Computed values

gaseous Mo(CO)2(PMe3), name: dicarbonyl(trimethylphosphine)molybdenum by ωB97X-D3(BJ) → central atom–ligand distance d(Mo–C) 1.882 Å, interatomic distance d(Mo-P) 2.306 Å, ∠C–Mo–C 87 degrees, ∠C–Mo–P 86 degrees
isolated neutral N–Cd diatomic system, lowest electronic state found, head-on collision, by centre-of-mass energy by scalar-relativistic CCSD(T) (remark: not checked against measurements) → r_min at 1 eV 1.870 Å, r_min at 3 eV 1.622 Å, r_min at 10 eV 1.366 Å, r_min at 30 eV 1.123 Å, r_min at 100 eV 0.857 Å, r_min at 300 eV 0.645 Å
low-density a-InGaZnO₄ (ρ = 5.53 g/cm³), Ga atom (with a share of the trapped electrons; neighbours O at 1.86, 1.87 and 1.88 Å; nearest metal Ga at 2.40 Å; 2.53 Å from the defect) at an O vacancy holding one H (charge -1; as H on metal; the missing O was bonded to 1 In and 2 Ga; nearest metals Ga at 1.6 Å, In at 2.1 Å, Ga at 2.5 Å, Zn at 3.4 Å and In at 3.5 Å) by r2SCAN (remark: a learned potential made the glass; metals trap two of the electrons, and in HSE06 such forms are almost never as stable as charge +1; includes a lasting rearrangement of the glass) → change in atomic-sphere s occupancy Δns (same atom, with the defect minus without) 0.08
the gas-phase dissociation RuO4⁻ → RuO3 + O⁻ by ωB97M-V//ωB97X-D3(BJ) (remark: not checked against measurements; unsure, as CCSD(T) disagrees) → dissociation energy at 0 K 5.13 eV
polar Pca2₁ phase of Hf₀.₅Zr₀.₅O₂ with 6.25 cat.% Sc and F on 3.12% of anion sites, stress-free, one quasi-random Hf15Zr15Sc2O62F2 cell, uniform polarization reversal with oxygen crossing the cation planes, through Pbcm by HSE06 on r²SCAN+rVV10 geometries → calculated band gap (at the transition state) 5.68 eV
H₂O/Co(0001) by r²SCAN+rVV10//rev-vdW-DF2 (remark: the same calculation in rev-vdW-DF2 missed its lab check) → adsorption energy E_ads (negative = bound) -0.55 eV
amorphous HfO2 with 6.7 OH per nm², reaction O-H* + Ru(EtCp)2 → O-Ru(EtCp)* + EtCpH (Ru(EtCp)2 = bis(ethylcyclopentadienyl)ruthenium) at a full inhibitor layer of 3-hexyne (bound by hexyne + H* → C6H11*; 2.5 per nm²), 1.19 nm² cell by ωB97M-V//r²SCAN+rVV10 (remark: not checked against measurements; one patch of a glass that a learned potential made) → net reaction energy with reactants and products at infinite separation 1.67 eV
Ru(0001) with one hcp-bound O atom per four top-layer Ru atoms (2×2 periodicity), surface O atom (bonded to 3 Ru, and to Ti of the adsorbate; 0.4 Å above the adsorbate-free surface's top heavy atom; one of 2 alike) beside reacted TiCl4 (split into Cl3Ti (on O and Ru) and Cl (on Ru)), coverage 0.99 per nm² by r²SCAN+rVV10 (remark: other products may be lower) → minimum O–Ru bond length 2.19 Å, maximum bond distance r_max(O–Ru) 2.25 Å, interatomic distance of the O-Ti bond (substrate to adsorbate) 1.83 Å
amorphous SiO₂ film surface with an areal OH density of 4.1/nm², reaction [CHO2]* + Ru(tmm)(CO)3 → [CHO2]Ru(tmm)(CO)2* + CO (Ru(tmm)(CO)3 = tricarbonyl(trimethylenemethane)ruthenium) at a full inhibitor layer of HCOOH (bound by HCOOH + OH* → CHO2* + H2O; 4.1 per nm²), less one molecule per cell,, 1.45 nm² cell by rev-vdW-DF2//r²SCAN+rVV10 (remark: not checked against measurements; an unconfirmed saddle; one patch of a glass that a learned potential made; the slab has a lower form) → ΔETS (vs. separated reactants) 1.27 eV, activation energy Ea referenced to the adsorbed state 1.73 eV
fluorite-type cobalt disilicide [Fm-3m, no. 225], Re_Co by r2SCAN (remark: not checked against measurements) → algebraically smallest eigenvalue of Pij, the elastic dipole tensor (positive if the crystal expands) 5.4 eV, intermediate principal elastic dipole component (sign convention: positive = expansive) 12.9 eV, largest principal value of the elastic dipole tensor (positive for lattice expansion) 16.8 eV
a-In–Ga–Zn–O with cation ratio In:Ga:Zn = 2:1:1, defect-free by r2SCAN (remark: such values missed their lab check, which had only other elements; a learned potential made the glass) → ensemble average of the mean ¹¹⁵In C_Q magnitude over 7 quenched structures 199 MHz, average magnitude of the ¹¹⁵In quadrupole coupling constant C_Q, lowest of 7 melt-quenched structures 184 MHz, largest site-averaged ¹¹⁵In C_Q magnitude among 7 quenched models 209 MHz, scatter (1σ) of the mean size of the quadrupole coupling C_Q of ¹¹⁵In (over 7 quenched samples) 8 MHz
isolated neutral P–Sr diatomic system, lowest electronic state found, relative to the separate atoms by scalar-relativistic LDA (remark: not checked against measurements) → two-body interaction energy at 1.8 Å separation 3.038 eV, two-body interaction energy at 2 Å separation 0.068 eV, two-body interaction energy at 2.2 Å separation -1.236 eV, two-body interaction energy at 2.4 Å separation -1.794 eV
the gas-phase dissociation Ni(CO)2(NCMe)⁺ → Ni(CO)2⁺ + MeCN, NCMe: acetonitrile by ωB97M-V//ωB97X-D3(BJ) (remark: not checked against measurements; far from the other functionals; the double hybrid and the other functionals disagree) → dissociation energy at 0 K 1.94 eV
MoBr₃/Mo(111) by optB88-vdW//rev-vdW-DF2 (remark: the same calculation in rev-vdW-DF2 missed its lab check on binding energies; some starts fell apart, so it may be short-lived) → harmonic free energy of adsorption at 10 Pa and 200 °C -5.87 eV, harmonic free energy of adsorption at 10 Pa and 300 °C -5.58 eV, harmonic free energy of adsorption at 10 Pa and 400 °C -5.29 eV
splitting of the Si–Si linkage of SiH₃-SiH₃ (a cluster representing silicon) by HCl dissolved in water, 3 further explicit waters, etchant at 1 mol/L, its parts already together, direct path with no adduct by PBE0-D3(BJ)/SMD//B3LYP-D4 (remark: this method missed its lab check; a structure keeps a stray imaginary mode) → ΔG of the product complex vs. separated reactants (25 °C) -18.9 kJ/mol
aqueous [TaF3(OH)2(H2O)], octahedral, singlet by ωB97M-V/SMD//B3LYP-D4 with no outer waters → highest occupied MO energy -11.774 eV, lowest virtual orbital energy εL (possibly a diffuse state) 0.682 eV, continuum solvation free energy ΔG_solv -121.5 kJ/mol, dipole moment μ 12.06 D